With r2SCAN+rVV10, we obtain for the band of the free N-H stretch of hydrogen-bonded NH2 bonded to Al (one mode per cell) at the reacting site before the step N-H* + N-Hf(NH2)3* → (N)2Hf(NH2)2* + NH3 (earlier: HfCl4 binds at N-H and loses Cl as HCl, then NH3 replaces the grafted group's Cl with NH2, releasing HCl (three times)) on AlN(10-10) with all Al on-top sites singly occupied by NH2 and all N on-top sites by H (cell area 0.9 nm²) (remark: rough for a hydrogen-bonded group) a ν_anh (Morse estimate) of 3420 1/cm. With r2SCAN+rVV10, we obtain for the band of the O-H stretch of weakly hydrogen-bonded OH bonded to Si (the higher in wavenumber of 2 such; 2 modes per cell) at the reacting site before the step O-H* + HfCp(NMe2)3 → O-Hf(C5H5)(NMe2)2* + HNMe2 on (101) surface of α-cristobalite SiO2 with 4.9 Q³ silanols/nm² (cell area 1.6 nm²) (remark: such values missed their lab check in r2SCAN+rVV10; rough for a hydrogen-bonded group) a ν_anh (Morse estimate) of 3582 1/cm. Calculations on the band of the N-H stretch of hydrogen-bonded NH bonded to two Si (one mode per cell) at the reacting site after the step N-H* + B2H6 → N-B2H5* + H2 on β-Si3N4(0001) with 6.0 NH2 and 6.0 NH per nm² (1.5 nm² cell) with r2SCAN+rVV10 (remark: such values missed their lab check in r2SCAN+rVV10; the product may have lower forms; rough for a hydrogen-bonded group) yield a ν_anh (Morse estimate) of 3120 1/cm. Calculations on the band of the O-H stretch of hydrogen-bonded OH bonded to Ga and In (one mode per cell) at the reacting site before the step O-MoO2Cl* + H2O → O-MoO2(OH)* + HCl (earlier: MoO2Cl2 binds at O-H and loses Cl as HCl) on amorphous InGaZnO4 with 6.9 OH per nm² (1.2 nm² cell) with r2SCAN+rVV10 (remark: such values missed their lab check in r2SCAN+rVV10; one small patch, and a learned potential made the glass; rough for a hydrogen-bonded group) yield a ν_anh (Morse estimate) of 3115 1/cm. With r2SCAN+rVV10, we obtain for the band of the S-H stretch of hydrogen-bonded SH2 bonded to Zn (the lower in wavenumber of 2 such; one mode per cell) at the reacting site before the step S-H* + MoO2Cl2 → S-MoO2Cl* + HCl on H2S/zb-ZnS(110) (one molecule per top-layer Zn, 1/3 dissociated into SH and H) (cell area 1.2 nm²) (remark: rough for a hydrogen-bonded group) a ν_anh (Morse estimate) of 1983 1/cm.